First-principles data

With HSE06, we obtain for F_O–Zr_Y in cubic Y2O3 (charge +1, spin 1/2, on the Y site with 6 O at a mean 2.28 Å, about C1 symmetry, nucleus: O with 1 Zr at 2.06 Å and 3 Y at 2.27 to 2.33 Å, 2.06 Å from the atom with the most spin) a p-projected spin magnetization within the atom's PAW sphere of 0.020 electrons.
Calculations on an O atom (neighbours Ga at 1.84 Å (which has 4 O), Zn at 1.85 Å (3 O), Zn at 1.90 Å (3 O); 2.82 Å from the defect) at an O vacancy (charge 0; the missing O was bonded to 1 In and 3 Zn; nearest metals Zn at 1.8 Å, In at 1.9 Å, Zn at 2.3 Å and Zn at 2.7 Å) in amorphous InGaZnO4 of low density (5.24 g/cm³) (1 eV broadening, energy scale calibrated to ZnO's measured peak) with LAK with a full core hole on r2SCAN geometries (remark: not checked against measurements; a learned potential made the glass) yield a cross section at the 1st of 4 maxima in the O K-edge NEXAFS spectrum of 1.00 Mb, an O K-edge absorption cross section at the 2nd of 4 peaks of 0.56 Mb, an O K-edge XANES intensity at the top of peak 3 of 4 (as a cross section) of 0.50 Mb and an oxygen K-edge X-ray absorption cross section at peak 4 of 4 of 0.39 Mb.
Calculations on an N atom (bonded to 3 C; one of 2 alike) of intact adsorbed 1,3-dimethylimidazol-2-ylidene on hydroxylated m-ZrO2(-111) at a bridging OH coverage of 4.5 nm⁻² (0.75 nm⁻² coverage) with r2SCAN+rVV10 (remark: a bond of the surface opens) yield a smallest bond length d(N–C) of 1.36 angstrom, a maximum N–C bond length of 1.46 angstrom and a Δz above the uppermost heavy atom of the adsorbate-free surface of 2.1 angstrom.
With r2SCAN + defect scattering theory, we obtain for Cl at a vacancy of Al near Al on Li's site in cubic LiAl3 in No. 221 (remark: not checked against measurements) a Δρ0/c in the dilute limit of 13.8 μΩ cm per at.%.
With r2SCAN molecular dynamics, we obtain for the recoil ejection of B from the surface of substrate-free single-layer h-BN (B recoil of 20.46 eV, one trajectory, polar 50° from the outward normal, azimuth random among open directions, B outermost with 3 bonds to surface N atoms, 4.06 nm² cell, 0 K) a backward pull on the B atom 4.53 fs into the trajectory of 2.23 eV/Å, a backward pull on the B atom 8.9 fs into the trajectory of 4.79 eV/Å, a backward pull on the B atom 15.17 fs into the trajectory of 1.19 eV/Å, a backward pull on the B atom 21.81 fs into the trajectory of 2.31 eV/Å, a backward pull on the B atom 32.14 fs into the trajectory of 2.16 eV/Å and a backward pull on the B atom 49.56 fs into the trajectory of 0.47 eV/Å.
Calculations on ZnO:Ti (P6₃mc) with [Ti] = 5.9×10²⁰ cm⁻³ (1.39% of Zn sites) (non-SOC calculation, ordered array of neutral impurities, host at its undoped r2SCAN lattice constants) with r²SCAN (remark: the same calculation in HSE06 missed its lab check) yield a c-axis optical effective mass of the undoped host at the same electron density in the rigid-band approximation of 0.457 m₀ and a m_opt,⊥c (undoped host, RBA, matched electron concentration) of 0.477 m₀.
With PBEsol on r2SCAN+rVV10 geometries, we obtain for a wurtzite Al0.67Sc0.33N(0001) thin-film capacitor with its top and bottom W(110) electrodes shorted together (8 cation planes thick, ordered alloy with zigzag chains of the rarer cation, bcc W strained to fit the film, abrupt single-domain model, with 1/3 N removed for each outermost cation at its top interface, polarized away from the top interface) (remark: not checked against measurements) a change in the top electron barrier on going from the stoichiometric to the off-stoichiometric interface of -0.02 eV.
With HSE06, we obtain for In on Si's site next to Sb on Si's site in diamond cubic Si in Fd-3m (in its lowest form at each charge) a lowest eigenvalue of the elastic dipole tensor in charge state 0 (positive for lattice expansion) of 12.8 eV, a median of the three elastic dipole tensor eigenvalues for the defect with charge 0 (positive when the crystal tends to expand) of 14.3 eV and a P1 in the 0 charge state (elastic dipole principal values ordered P1 ≥ P2 ≥ P3, positive for dilatation of the crystal) of 14.3 eV.
Calculations on a surface Ru atom (bonded to O and 9 Ru, and to C of the adsorbate; 1.1 Å below the adsorbate-free surface's top heavy atom; one of 2 alike) beside intact adsorbed CF on Ru(0001) with one hcp-bound O atom per four top-layer Ru atoms (2×2 periodicity) (0.99 nm⁻² coverage) with r2SCAN ΔSCF on r2SCAN+rVV10 geometries (remark: its lab check passed, but had no case like this; at best metastable, as a reacted form is lower) yield a Ru 3d5/2 core-level binding energy relative to EF (calibrated against one experimental peak) of 280.11 eV, a ΔBE(Ru 3d5/2) vs. the substrate peak of 0.12 eV, an initial-state contribution to the substrate-referenced ruthenium 3d5/2 binding-energy shift of 0.14 eV and a final-state contribution to the Ru 3d5/2 core-level shift relative to the substrate peak of -0.02 eV.
Calculations on 1L In2S2Se (α-In2Se3 prototype, bottom→top S-In-Se-In-S) (fixed-cell uniform switching, beginning with the fourfold-coordinated metal underneath and the sixfold-coordinated one on top, s the path length in the coordinates of every atom) with r2SCAN+rVV10 (remark: not checked against measurements) yield a middle anion height relative to the mean metal height, up positive, at s = 2.21 Å of 0.05 angstrom and a middle anion height relative to the mean metal height, up positive, at s = 2.48 Å of 0.00 angstrom.
Calculations on a substrate-free layer, 0.79 nm thick, parallel to the (001) plane of tetragonal W2N in No. 141 (12 atomic planes, both surfaces ending in W 0.14 Å above the adjacent N plane as cut) with PBEsol on rescaled r2SCAN geometries (remark: this method missed its lab check on elements' work functions) yield a Φ of 3.96 eV.
With r²SCAN, we obtain for N on O's site next to a vacancy of O in ZrSiO4 in I41/amd (charge +3) a net Bader charge of one oxygen atom located 1.8 Å from the centre of the defect of -1.09 e, a net Bader charge of one zirconium atom located 2.0 Å from the centre of the defect of 2.65 e, a net Bader charge of one zirconium atom located 2.1 Å from the centre of the defect of 2.73 e, a net Bader charge of one oxygen atom located 2.6 Å from the centre of the defect of -1.47 e, a net Bader charge of one oxygen atom located 2.7 Å from the centre of the defect of -1.48 e and a net Bader charge of one silicon atom located 2.9 Å from the centre of the defect of 3.14 e.
Calculations on gaseous ScEt2(NH2) (name: amidodiethylscandium) with ωB97X-D3(BJ) yield a ZPE of 4.093 eV.
Calculations on the CH2CCH(CH2)O + O → CH2CH(O)CCH + OH reaction with all species adsorbed on Ir(100) with r2SCAN+rVV10//rev-vdW-DF2 (remark: the same calculation in rev-vdW-DF2 missed its lab check) yield an E_act vs. separately adsorbed reactants of 0.85 eV.
With r2SCAN + transition-state theory, we obtain for an O vacancy capturing one H in amorphous In-La-O (In:La = 5:1) (site-averaged) (remark: a learned potential made the glass; not checked against measurements; in r2SCAN it would probably ionise first at some sites) a log10 k_hop(100 °C) in s⁻¹, minimum-Ea H migration between metal cations, defect charge +1 of -16.3, a log10 k_hop(250 °C) in s⁻¹, minimum-Ea H migration between metal cations, defect charge +1 of -7.8 and a log10 k_hop(400 °C) in s⁻¹, minimum-Ea H migration between metal cations, defect charge +1 of -3.1.
Calculations on Ca on Hf's site next to interstitial H in monoclinic HfO2 in P21/c (net spin 0 μB at charge +1 and 1 μB at charge 0, in a metastable form at charge 0) with HISS (remark: one charge is never the lowest (negative U); such values missed their lab check) yield a Franck–Condon shift dFC in charge state 0, from the geometry of charge state +1 of 4.73 eV.
Calculations on SiF2N(CH3)2* → N(CH3)2* + SiF2* on the Si-terminated ZrSi2(021) surface (c < a < b) with rev-vdW-DF2 (remark: this method missed its lab check) yield a transition-state energy relative to the adsorbed reactant of 0.67 eV.
With r²SCAN, we obtain for an O atom (bonded to 2 In and 1 Zn; 3.29 Å from the defect) at an O vacancy holding two H (charge +2; as one H on metal and a hydroxyl; the missing O was bonded to 4 In; nearest metals In at 2.2 Å, In at 2.2 Å, In at 2.5 Å, Zn at 3.0 Å and In at 3.1 Å) in amorphous 2:1:3 indium-gallium-zinc oxide (remark: not checked against measurements; a learned potential made the glass; includes a lasting rearrangement of the glass; without the cell's charged background, about 0.2 eV higher per unit of positive charge; with the core hole its sign may differ) an initial-state ΔBE(O 1s) vs. the O mean in the defect-free film of -0.33 eV and an initial-state O 1s core-level shift (CLS) from the same atom's binding energy in the pristine structure of 0.12 eV.
Calculations on an In atom (bonded to 6 O; 3.83 Å from the defect) at interstitial H (charge -1; as H on metal; nearest metals In at 1.9 Å, In at 2.0 Å, Zn at 2.7 Å, In at 3.2 Å and In at 3.4 Å) in indium zinc oxide (amorphous, 5 In per 1 Zn) with LAK on r2SCAN geometries (remark: such values missed their lab check, which had only other elements; a learned potential made the glass; usually not the lowest form at this charge; the sign means little, as η is near 1) yield a nuclear quadrupole interaction constant C_Q(¹¹⁵In) of -74 MHz.
With transition-state theory with Eckart tunneling on PBE0-D3(BJ)//ωB97X-D3(BJ), we obtain for the gas-phase protolysis MoCp2Cl2 + HCl → MoCpCl3 + CpH (remark: the same calculation in ωB97M-V missed its lab check on rates; part of the path wasn't followed, so the barrier may be higher; needs a change of spin, so may be far slower; another path, which needs no crossing of spins, may set the rate) a log₁₀ k∞ at 100 °C (triplet PES, k∞ in cm³ molec⁻¹ s⁻¹) of -27.8, a log₁₀ k∞ at 200 °C (triplet PES, k∞ in cm³ molec⁻¹ s⁻¹) of -24.7, a log₁₀ k∞ at 300 °C (triplet PES, k∞ in cm³ molec⁻¹ s⁻¹) of -22.6 and a log₁₀ k∞ at 400 °C (triplet PES, k∞ in cm³ molec⁻¹ s⁻¹) of -21.1.
Calculations on an Al atom (in C4H10AlO; bonded to O and C, and to Ge of the surface) of reacted AlMe2(OiPr) (split into C4H10AlO (on Ge and Si) and CH3 (on Si)) on pristine Si0.5Ge0.5(100) with buckled dimers in a p(2×2) arrangement (0.82 nm⁻² coverage) with PBEsol ΔSCF on r2SCAN+rVV10 geometries (remark: not checked against measurements; one random arrangement of the alloy; other products may be lower) yield a relative Al 2p3/2 binding energy (zero at Al bonded to O and 2 C in gas-phase Me2AlOiPr) of -0.46 eV.
Calculations on Ru(CO)4* → Ru(CO)3* + CO* on Al/Ru-terminated RuAl(110) with harmonic transition-state theory on rev-vdW-DF2 (remark: this method missed its lab check on barriers; a bond is so stretched that an adsorbate may be little more than its pieces; a ligand is bound by another atom than usual; the barrier may be far too high, as the path may not begin at the reactant's lowest pose; it probably has a faster way to split; the saddle is mainly another motion than the bond's breaking; further bonds break past the saddle) yield a 200 °C forward rate constant, log10(k/s⁻¹) of 7.1, a 300 °C forward rate constant, log10(k/s⁻¹) of 8.5 and a 400 °C forward rate constant, log10(k/s⁻¹) of 9.4.
With PBEsol on r2SCAN geometries, we obtain for an extra Ga atom in amorphous Ta2O5 (mean over cells' lowest sites) (remark: not checked against measurements; a learned potential made the glass; a charge between them is left out, as it didn't stay on the guest) an ε(3+/+) − Ev of 2.47 eV.
Calculations on the reaction Si3H8* → SiH3SiHSiH3* + H* on Si-terminated CoSi2(111) precovered with 3.6 CO per nm² (supercell area of 1.12 nm²) with r2SCAN+rVV10//rev-vdW-DF2 (remark: the same calculation in rev-vdW-DF2 missed its lab check on clean surfaces' barriers) yield a transition-state energy relative to the adsorbed reactant of 0.48 eV.
With PBEsol, we obtain for a foreign Al atom on the (110) crystal face of cubic W in No. 229 (unreconstructed vicinal (5 4 -1) surface, steps along [1-11], terrace width 11.6 Å, one Al per 8.2 Å of step length, Al substituting for a surface-layer W atom at the foot of the step) a height relative to the unrelaxed step edge of -2.08 angstrom, a Δx from the unrelaxed step edge (+x towards the lower terrace) of 1.42 angstrom and a nearest Al–W separation of 2.73 angstrom.
Calculations on F_O–F_O in ZrHfO4 in No. 7 (polar orthorhombic phase, Hf and Zr in alternate (001) planes, charge +1, spin 1/2, on the O site with 1 Hf and 2 Zr at a mean 2.11 Å and the O site with 2 Hf and 1 Zr at a mean 2.11 Å, about C1 symmetry, nucleus: Zr with 7 O at 2.03 to 2.30 Å, 3.47 Å from the atom with the most spin) with r2SCAN on HSE06 geometries (remark: hardly checked against measurements for such a metal; this charge is never the stable one; the orbital term is left out, and may be large; the isotropic part lacks core polarization; in a test radical the isotropic part was over 25% off the all-electron value) yield a b(⁹¹Zr) (axial hf coupling, A∥ = a + 2b) of 0.62 MHz.
Calculations on the surface reaction Si3H8* + I* → SiH3SiH2SiH2* + HI* on an Mo/Si-terminated tetragonal MoSi2(110) slab with rev-vdW-DF2 (remark: not checked against measurements; an adsorbate has partly split; a bond is so stretched that an adsorbate may be little more than its pieces) yield a reaction energy at infinite separation of the adsorbed species of 1.04 eV.
With r2SCAN-D4//ωB97X-D3(BJ), we obtain for the gas-phase dissociative ionization e⁻ + CrCp(NH2) → CrCp + NH2⁺ + 2 e⁻ (remark: not checked against measurements) a 0 K thermochemical threshold energy of 14.81 eV.
With HSE06-D3(BJ)//r2SCAN+rVV10, we obtain for the reaction Ni* + THF(g) → Ni(THF)* at the added Ni atom (originally bonded to 4 Cl) on NiCl2(10-14) surface with one added formula unit of NiCl2 (1.44 nm² supercell) (remark: not checked against measurements) an energy of reaction for ligand uptake of -1.29 eV.
With PBEsol on HSE06 geometries, we obtain for Mg on Al's site next to Zr on Al's site in wurtzite AlN in P63mc (charge +1, spin 1/2, about Cs symmetry, nucleus: N with 4 Al at 1.89 Å, 2.89 Å from the atom with the most spin, mean of 2 alike) a ¹⁴N Fermi contact hyperfine constant of 1.50 MHz, a nitrogen-14 anisotropic hyperfine parameter (A∥ − a)/2 of 3.27 MHz, an e²Qq/h (¹⁴N) of 0.40 MHz and a local spin population from Voronoi analysis of 0.063 electrons.
With r²SCAN, we obtain for an excess Ca atom in non-crystalline La2Si2O7 (net charge 0, mean of per-cell minimum-energy sites) (remark: this method missed its lab check; a learned potential made the glass) a separation of the calcium atom from its closest neighbor of 2.25 angstrom.
Calculations on one chlorine atom introduced into the amorphous TiSi structure (average over simulation cells, zero-point energy not included) with PBEsol on rescaled r2SCAN geometries (remark: not checked against measurements; a site's energy may be too low, if the glass itself settled; a most stable site has a host atom moved to another place, and a lower one may have been missed; one hop may have a higher saddle; a saddle's energy may be too low, if the glass itself settled; an unconverged hop may be higher; for H in metallic glasses such barriers are mostly above the measured ones; a learned potential made the glass) yield an activation energy of the diffusion coefficient of 2.71 eV.